{"formula": "CoCuSn₄", "sg": "R3̄m, No. 166", "case": "(112̄0) surface, 4.4 Å slab", "xc": "HSE06", "work function Φ [eV]": 4.30}
{"formula": "SrNiGeN", "sg": "P4/nmm, No. 129", "case": "(100) surface, 7.5 Å slab", "xc": "PBEsol", "specific surface energy [J/m²]": 1.21}
{"formula": "In2TeS", "sg": "Pmn21", "case": "(110) surface, 9.4 Å film", "xc": "r2SCAN", "E_vac − E_VBM [eV]": 5.49}
{"formula": "Sc4Ir2In", "sg": "R-3m", "case": "neutral Sc vacancy (10-fold site), 49-atom cell, from the pure elements", "xc": "LDA", "remark": "doubtful: it includes the strain energy of another functional's geometry", "defect formation enthalpy ΔHf [eV]": 2.35}
{"formula": "TiMn3Ir2Al2", "sg": "P-4m2", "case": "Co substituting for Mn (14-fold site), 1 in 12", "xc": "HISS", "mean density of states in a window of roughly ±0.4 eV centred on EF [states/eV per atom]": 0.227, "spin polarization ratio near the Fermi energy [%]": 54.20, "net spin magnetisation per cell [μB]": 48, "highest spin magnetic moment among all atomic sites [μB]": 4.182}
{"formula": "Ta₄CN", "sg": "C2/m, No. 12", "case": "(010) surface, 4.6 Å slab", "xc": "r2SCAN", "specific surface energy [J/m²]": 3.27}
{"formula": "In₃Al₂N₂P₃", "sg": "Imm2, No. 44", "case": "(010) surface, 7.7 Å slab", "xc": "r2SCAN", "E_vac − E_VBM [eV]": 4.95}
{"formula": "SrAu₃Sn₂", "sg": "C2/m, No. 12", "xc": "HSE06", "theoretical Eg [eV]": 0.00}
{"formula": "Cs₂MoCl₄I₂", "sg": "I4/mmm, No. 139", "case": "neutral chlorine monovacancy (V_Cl), periodic cell with 36 atoms", "xc": "PBEsol", "mean density of states in a window of roughly ±0.4 eV centred on EF [states/eV per atom]": 0.379, "spin polarization ratio near the Fermi energy [%]": 95.90, "net spin magnetisation per cell [μB]": 9, "highest spin magnetic moment among all atomic sites [μB]": 1.684}
{"formula": "Sr3CaAg4", "sg": "P4/mmm", "case": "Pb substituting for Ag, 1 in 16", "xc": "vdW-DF-cx", "mean density of states in a window of roughly ±0.4 eV centred on EF [states/eV per atom]": 0.645}
{"formula": "La₂AuAl₇", "sg": "P4mm, No. 99", "xc": "OFR2", "mean density of states in a window of roughly ±0.4 eV centred on EF [states/eV per atom]": 0.382}
{"formula": "Ta₂V₂GeSi", "sg": "P4mm, No. 99", "case": "tantalum-site zirconium (Zr_Ta) (next to 4 Ge and 1 Si), 1 out of 8", "xc": "HISS", "mean density of states in a window of roughly ±0.4 eV centred on EF [states/eV per atom]": 0.306}
{"formula": "Au₄In₅Sn₃", "sg": "R3m, No. 160", "case": "indium-site cadmium (Cd_In) (site 1 of 5), Cd doping level: 20%", "xc": "TASK", "mean density of states in a window of roughly ±0.4 eV centred on EF [states/eV per atom]": 0.295}
{"formula": "CaCu5-type lanthanum pentanickel", "case": "nickel-site zinc (Zn_Ni) (6-fold site), Zn doping level: 6.67%", "xc": "PBEsol", "spin polarization ratio near the Fermi energy [%]": -20.00, "net spin magnetisation per cell [μB]": 2.763, "highest spin magnetic moment among all atomic sites [μB]": 0.242}
{"formula": "pyrite-type lead dioxide", "case": "(110) surface, 3.8 Å slab", "xc": "HSE12s", "theoretical Eg [eV]": 2.06, "experiment": "bulk PbO2 (β, P42/mnm): optical gap = 1.7 eV"}
{"formula": "IrNi₅", "sg": "P6̄2m, No. 189", "case": "(101̄0) surface, 3.8 Å slab", "xc": "r2SCAN", "mean density of states in a window of roughly ±0.2 eV centred on EF [states/eV per atom]": 0.949, "spin polarization ratio near the Fermi energy [%]": -45.58, "highest spin magnetic moment among all atomic sites [μB]": 0.923}
{"formula": "Sr₂ZnO₂I₂", "sg": "I4/mmm, No. 139", "case": "two-dimensional (2D) nanosheet, 2-layer slab", "xc": "r²SCAN+D4", "E_vac − E_VBM [eV]": 5.45}
{"formula": "LaAuS₂", "sg": "C2/m, No. 12", "case": "(010) surface, 11.5 Å slab", "xc": "PBEsol+D3(BJ)", "electron affinity [eV]": 3.46}
{"formula": "PtAu", "sg": "P4/nmm, No. 129", "case": "(101) surface, 10.6 Å slab", "xc": "r2SCAN", "work function Φ [eV]": 5.32}
{"formula": "Nb₃VAs₄Te₄", "sg": "C2, No. 5", "xc": "r2SCAN", "net spin moment [μ_B/atom]": 0.17}
{"formula": "CaMg₂Ir", "sg": "Cmcm, No. 63", "case": "magnesium-site indium (In_Mg), 1 out of 16", "xc": "PBEsol", "substitutional energy [eV]": -0.33}
{"formula": "sodium aurate (NaAuO₂)", "sg": "Cmcm, No. 63", "case": "(100) surface, 7.2 Å slab", "xc": "HISS", "E_vac − E_VBM [eV]": 6.24}
{"formula": "InMnTiS3", "sg": "Cmcm", "case": "neutral S-on-Ti antisite, 36-atom cell", "xc": "r2SCAN", "remark": "not the ground state; doubtful", "mean radial shift ⟨Δr⟩ of the defect's first neighbours (negative if inward) [Å]": 0.088, "max. displacement of host atoms [Å]": 0.461}
{"formula": "KCaBrI₂", "sg": "P2₁/m, No. 11", "case": "(010) surface, 4.6 Å slab", "xc": "PBEsol", "electron affinity [eV]": 2.46}
{"formula": "orthorhombic CuGeO3", "sg": "Pmma", "case": "Fe substituting for Ge, 1 in 6", "xc": "r2SCAN", "remark": "not the ground state", "net spin magnetisation per cell [μB]": 10, "highest spin magnetic moment among all atomic sites [μB]": 3.805}
{"formula": "AgCu₇", "sg": "Cmmm, No. 65", "case": "neutral antisite silver on the copper sublattice (Ag_Cu) (site 3 of 3), periodic cell with 32 atoms", "xc": "AM05", "mean density of states in a window of roughly ±0.4 eV centred on EF [states/eV per atom]": 0.290}
{"formula": "Ni2AuCu", "sg": "I-4m2", "case": "neutral Ni vacancy (site 1 of 2), 32-atom cell", "xc": "N12", "mean density of states in a window of roughly ±0.4 eV centred on EF [states/eV per atom]": 1.353, "spin polarization ratio near the Fermi energy [%]": -19.74, "net spin magnetisation per cell [μB]": 2.958, "highest spin magnetic moment among all atomic sites [μB]": 0.222}
{"formula": "AuAlS₂", "sg": "P2/c, No. 13", "case": "(010) surface, 3.5 Å slab", "xc": "HSE03", "E_vac − E_VBM [eV]": 5.81}
{"formula": "HfZrAsP", "sg": "P-6m2", "xc": "HSE06", "mean density of states in a window of roughly ±0.2 eV centred on EF [states/eV per atom]": 0.220}
{"formula": "MgCd4Se5", "sg": "I-4", "case": "(100) surface, 9.6 Å film", "xc": "HSE06", "electron affinity [eV]": 4.44}
{"formula": "Ga₇AlN₅P₃", "sg": "P3m1, No. 156", "case": "nitrogen-site arsenic (As_N) (site 5 of 5), 1 out of 15", "xc": "r²SCAN+D3(BJ)", "substitutional energy [eV]": 1.62}
{"formula": "zirconium trisulfide (ZrS₃)", "sg": "P2₁/m, No. 11", "case": "sulfur-site cobalt (Co_S) (site 1 of 3), 1 out of 24", "xc": "r²SCAN+rVV10", "a-axis length [Å]": 5.116, "b-axis lattice constant [Å]": 3.640, "lattice constant c [Å]": 9.011, "mean nearest-neighbor distance dNN of the dopant site [Å]": 2.225, "relative change in mean atomic volume [%]": -0.490}